Simulation summary

Task: estimate the Stillinger-Weber (force field) result for Zn3SSeTe in P3m1, No. 156 (-0.5% biaxial strain in the (0001) plane).
Answer: ΔE vs. the undeformed cell 0.727 meV per atom and average in-plane normal stress (+ tensile, − compressive) -0.976 GPa

Task: estimate the r2SCAN+SOC result for TaZrW2 in P2/m (on the lattice of TaNbW2).
Answer: DOS within ~0.2 eV of EF 0.991 states/eV per atom and avg. Fermi velocity vF 4.454 10⁵ m/s

Task: estimate the DFT-HSE06 result for a sheet of FeBr2 (remark: doubtful: the run may have ended in a false, metastable or unconverged electronic or spin state).
Answer: largest atomic spin magnetic moment 3.642 μB

Task: estimate the DFT-PBEsol result for KNbH3 in Pm-3m, No. 221 (+1% biaxial strain in the (111) plane).
Answer: lowest zone-center optical phonon frequency (negative if imaginary) 176.1 cm^-1